Calculated properties

Task: estimate the r²SCAN result for orthorhombic Y2Fe2GaGe2Si (Amm2, #38).
Answer: shear modulus μ 59 GPa and Young modulus 149 GPa

Q: What does r2SCAN+rVV10 give for triclinic V9Si8O23F4 (P-1, #2)?
A: The shear modulus μ is 31 GPa and the Young modulus is 79 GPa.